DFT results

Within r²SCAN, the (05-54) facet of Ca3CoScO6 in R-3c, #167 (no spin) is found to have an E_surf of 1.61 J/m2.

Within r2SCAN+rVV10, Hg2CdTe3 in Cc, #9 is found to have a bulk modulus B_0 of 43 GPa.

Within r²SCAN, the (210) facet of CsCl-type ScAl is found to have a work function Φ of 3.68 eV.

Sr7Ag8Sn(AsO4)8 in P1, #1 was studied in HSE, where its net magnetization equals 0.00 μ_B/atom.

Pb16CrTi15O48 in Fm-3m, #225 was studied in GGA-PBEsol, where its density ρ equals 8.40 g/cm^3, its formation energy ΔE_cp relative to the most competing phases equals 22 meV atom⁻¹ and its density of states at the Fermi energy equals 0.11 per eV per atom.

Within r²SCAN, CdNiAlO4 in C2/c, #15 is found to have a density ρ of 5.83 g/cm^3, a formation energy ΔE_cp relative to the most competing phases of 14 meV atom⁻¹ and a cohesive energy of 4.87 eV atom⁻¹.

Within r²SCAN, a neutral Ba vacancy (V_Ba) in barium hexaselenohypodiphosphate (Ba2P2Se6) in P21/c, #14 is found to have a vacancy-induced change in total magnetic moment of 1.79 μB.

The (30-32) facet of ScPtIn in P-62m, #189 was studied in r²SCAN, where its work function Φ equals 4.00 eV.

Within a search for surface states (r2SCAN+rVV10), spinel Y2CdSe4 (remark: may differ on a face or cut of like energy) is found to have a surface band gap (semilocal DFT) of 0.75 eV.

Within r2SCAN+rVV10, Pb2CdI6 in P-31m, #162 is found to have a modulus of elasticity in shear of 7 GPa and a modulus of elasticity in tension of 18 GPa.

Within r2SCAN+rVV10, Ca2ZnAsN in P4/mmm, #123 is found to have a modulus of elasticity in shear of 59 GPa and a modulus of elasticity in tension of 141 GPa.

Within HSE, In24TaAs7O56 in C2, #5 is found to have a computed band-gap energy (incl. SOC) of 2.63 eV.

A La interstitial defect (La_i) in NdSb3Se6 in P21/m, #11 was studied in a hydrogen-like model (on r2SCAN+rVV10's band mass) (remark: a hydrogen-like estimate; 4f levels left out), where its donor level below the CBM (HSE06) equals 0.00 eV.

Sr3FeRhO6 in R-3c, #167 was studied in r²SCAN (remark: the magnetic order is undecided), where its net magnetization equals 0.45 μ_B/atom.

Ni4AuAl3 in P4/mmm, #123 was studied in r²SCAN, where its bulk modulus B_0 equals 180 GPa.

Within r2SCAN+D4, UBr3F in C2/m, #12 is found to have a volume per atom of 30.4 Å³/atom.